{"compound": "rutile GeO2", "space_group": "P42/mnm", "system": "Os on Ge's site, charge 0, spin 1, about D2h symmetry, nucleus: Ge with 6 O at 1.86 to 1.91 Å, 3.46 Å from the atom with the most spin, mean of 4 alike", "method": "r2SCAN on HSE06 geometries", "remark": "the isotropic part lacks core polarization", "isotropic hyperfine coupling A_iso of the ⁷³Ge nucleus [MHz]": -3.94, "b(⁷³Ge) (hyperfine tensor with A∥ = a + 2b) [MHz]": -0.21}